{"formula": "wurtzite AlN with Mg on 8.33% of the cation sites and Hf on 8.33% of the cation sites", "case": "(0001) film at +1% biaxial strain, one quasi-random Al40Mg4Hf4N48 cell, uniform polarization reversal through the layered hexagonal structure", "xc": "r2SCAN+rVV10", "average relative displacement of anions and cations on polarization reversal [angstrom]": 1.085, "effective charge per anion over the polarization reversal path [e]": -3.01}
{"formula": "clean Si(001)-2×1 with rebonded SB steps", "case": "reaction C2H2(g) → C2H2* (addition to dangling bonds; one C atom bonds to each site) at two neighbouring rebonded atoms at a step's foot (bare Si and bare Si), 4.73 nm² cell", "xc": "RPBE//r2SCAN+rVV10", "remark": "not checked against measurements; a structure isn't fully relaxed; its electronic state is in doubt; the steps were kept buckled, though a level form with spins is lower in some methods", "energy of reaction, from isolated reactants to product [eV]": -2.55}
{"formula": "B1 MgO", "case": "nitrogen incorporated on the oxygen sublattice, net spin 1 μB at charge 0 and 0 μB at charge -1", "xc": "hybrid DFT (HSE06)", "remark": "the carrier changes its orbital on the way; such barriers missed their lab check, and real ones can be far lower", "classical barrier for electron capture at charge state 0 (configuration-coordinate diagram) [eV]": 1.51, "ΔEb for e⁻ capture (Marcus), initial charge state 0 [eV]": 1.55, "Marcus activation energy for hole capture by the defect in charge state -1 [eV]": 0.26}
{"formula": "pristine AlN(10-10)", "case": "Ti atom (in Cl3Ti; bonded to 3 Cl, and to 2 N of the surface) of the adsorbed product of the step TiCl4 → TiCl3* + Cl*, coverage 1.08 per nm²", "xc": "HSE06 ΔSCF on r2SCAN+rVV10 geometries", "remark": "its lab check passed, but had no case like this; its calibration, in a metal, may not carry over; the product may have lower forms; less sure, as electrons probably drifted into a level that the hole pulls down; less sure for a transition metal in a compound", "Ti 2p3/2 core ionization energy (relative to the vacuum level of the surface with no adsorbate, calibrated using one experimental peak) [eV]": 461.66}
{"formula": "potassium- and Nb-codoped perovskite CaTiO3 (4 K for Ca, 4 Nb for Ti, 8 f.u.)", "case": "one quasi-random cell, stress-free, space group P1", "xc": "DD-PBE0 on r2SCAN+rVV10 geometries", "remark": "not checked against measurements", "calculated bandgap energy [eV]": 3.44}
{"formula": "amorphous In-Ga-Zn oxide (In:Ga:Zn = 3:1:1)", "case": "nearest metal to an H on metal at an O vacancy holding one H (charge +1)", "xc": "HSE06 ΔSCF on r2SCAN geometries", "remark": "not checked against measurements; a learned potential made the glass; without the cell's charged background, about 0.2 eV higher per unit of positive charge; some sites include a lasting rearrangement of the glass", "Ga 2p ⟨ΔEb⟩ over 8 Ga sites (zero at the mean Ga binding energy of the film without defects) [eV]": 0.13, "minimum Ga 2p core-level shift (CLS) across 8 Ga sites, referenced to the mean Ga binding energy in the defect-free film [eV]": -0.39, "Ga 2p core-level shift (CLS) from the mean Ga 2p BE of the defect-free film, maximum across the 8 sites that are Ga [eV]": 0.65, "Ga 2p core-level shift (CLS) from the mean Ga 2p binding energy of the defect-free film, averaged over the 3 sites with 3 O and 1 H nearest neighbours [eV]": 0.03, "Ga 2p core-level shift (CLS) from the mean Ga 2p binding energy of the defect-free film, averaged over the 5 sites with 4 O and 1 H nearest neighbours [eV]": 0.20, "In 3d ⟨ΔEb⟩ over 10 In sites (zero at the mean In binding energy of the film without defects) [eV]": 0.15}
{"formula": "W", "sg": "Pm-3n", "case": "A15 structure, in tension along [110], other stresses relaxed", "xc": "RPBE", "remark": "not checked against measurements; in r2SCAN an instability sets in before the peak", "critical engineering strain εc at peak tensile stress [%]": 20}
{"formula": "HfF4(100) plus one HfF4 unit", "case": "reaction Hf* + 4 F* + 3 CH3OH(g) → HfF(OCH3)3(g) + 3 HF(g) at the added Hf atom (originally bonded to 6 F), 1.52 nm² cell", "xc": "rev-vdW-DF2//r2SCAN+rVV10", "remark": "r2SCAN+rVV10 missed its lab check on which materials etch", "overall energy of reaction per atom etched [eV]": 2.62}
{"formula": "α-Al2O3", "sg": "R-3c, no. 167", "case": "carbon incorporated on the aluminum sublattice, charge -1, no free-carrier scattering, 1e20 defects/cm³, averaged over directions", "xc": "r2SCAN + T-matrix and Boltzmann transport", "remark": "this method missed its lab check on dopants that give free carriers; the defect's scattering is probably a little low", "thermal conductivity (lattice part, 200 K) [W/mK]": 50.6, "thermal conductivity (lattice part, 400 K) [W/mK]": 22.2, "thermal conductivity (lattice part, 600 K) [W/mK]": 15.1}
{"formula": "amorphous InGaZnO4 with an amorphous SiO2 overlayer (model #2)", "case": "In atom (bonded to 5 O at 2.07 to 2.48 Å and 1 N at 2.12 Å; bonded to the added N; 0.3 Å into the amorphous InGaZnO4 from the interface) at an O vacancy with added N (charge +1; 1.6 Å into the amorphous SiO2 from the interface) in a stack", "xc": "hybrid DFT (HSE06)", "remark": "one small model of the interface", "In IAO charge (ground state) [e]": 1.21}
{"formula": "the gas-phase protolysis SiHCl2OH + H2O → SiCl2(OH)2 + H2", "xc": "transition-state theory with Eckart tunneling on ωB97M-V//ωB97X-D3(BJ)", "remark": "this method missed its lab check on rates", "log₁₀ of the rate coefficient in cm³ molecule⁻¹ s⁻¹ at 100 °C in the high-pressure limit": -31.9, "log₁₀ of the rate coefficient in cm³ molecule⁻¹ s⁻¹ at 200 °C in the high-pressure limit": -28.2, "log₁₀ of the rate coefficient in cm³ molecule⁻¹ s⁻¹ at 300 °C in the high-pressure limit": -25.7, "log₁₀ of the rate coefficient in cm³ molecule⁻¹ s⁻¹ at 400 °C in the high-pressure limit": -23.9}
{"formula": "third transition state in the aqueous cleavage of the Si-N bond of Si(OH)2F-NHSiH3 (a cluster model of silicon nitride) by HF with H3PO4", "case": "3 further explicit waters, etchant at 1 mol/L, its parts already together, associative path; at this point: Si-O breaks", "xc": "B3LYP-D4/C-PCM", "Si–N_LG distance (LG: leaving group) [angstrom]": 1.930, "magnitude of the imaginary frequency ν‡ [cm-1]": 80}
{"formula": "aqueous-phase Zr–N bond scission by F⁻ in the model cluster ZrF3-NH2 for the oxidised surface of zirconium nitride", "case": "3 further explicit waters, etchant at 1 mol/L, a path on which the metal first binds the new group", "xc": "PBE0-D3(BJ)/SMD//B3LYP-D4", "remark": "this method missed its lab check; includes the metal's uptake of water; the metal may hold too few waters", "reactant-complex free energy at 25 °C, referenced to the free reactants [kJ mol⁻¹]": -117.6, "first transition-state free energy referenced to the reactants at infinite separation (zirconium–fluorine bond formation, 25 °C) [kJ mol⁻¹]": -88.1, "G(intermediate) − G(separated reactants) at 25 °C (bond intact, new non-aqua ligand on the metal) [kJ mol⁻¹]": -154.1, "relative free energy of TS2 at 25 °C (Zr-N cleavage, separated reactants taken as zero) [kJ mol⁻¹]": -102.8, "relative Gibbs energy of the post-reaction complex (25 °C, separated reactants as zero) [kJ mol⁻¹]": -148.0}
{"formula": "phosphorus-doped ZnSe (F-43m) with a dopant concentration of 3.4×10²⁰ atoms/cm³ (1.56% of the selenium replaced)", "case": "periodic array of neutral dopants, at the undoped r2SCAN lattice, no spin-orbit coupling", "xc": "DFT (r2SCAN)", "remark": "the same calculation in HSE06 missed its lab check", "shift of the absorption edge to higher energy [eV]": 0.122, "free-hole optical mass m_opt [mₑ]": 0.785, "ωp (unscreened) [eV]": 0.777}
{"formula": "amorphous In-Ga oxide (In:Ga = 3:1)", "case": "O atom (bonded to 3 In; 2.39 Å from the defect) at an O vacancy holding one H (charge +1; as H on metal; the missing O was bonded to 3 In and 1 Ga; nearest metals Ga at 2.0 Å, In at 2.1 Å, In at 2.2 Å, In at 2.4 Å and In at 3.6 Å)", "xc": "HSE06 on r2SCAN geometries", "remark": "such values missed their lab check; a learned potential made the glass", "nuclear quadrupole coupling constant C_Q of ¹⁷O [MHz]": 4.51}
{"formula": "HfO2", "sg": "Pca21", "case": "N on O's site next to interstitial H, charge -1, spin 1/2, on the O site with 3 Hf at a mean 2.10 Å, about C1 symmetry, nucleus: O with 1 H at 2.00 Å and 4 Hf at 2.12 to 2.24 Å, 2.21 Å from the atom with the most spin", "xc": "hybrid DFT (HSE06)", "remark": "this charge is never the stable one; the electron may be partly the host's own", "¹⁷O A-tensor eigenvalue of smallest magnitude [MHz]": -6.10, "¹⁷O A-tensor eigenvalue of intermediate magnitude [MHz]": -6.70, "oxygen-17 hyperfine interaction tensor eigenvalue farthest from zero [MHz]": -23.8, "core correction A1c to the ¹⁷O Fermi-contact hyperfine coupling [MHz]": 3.45}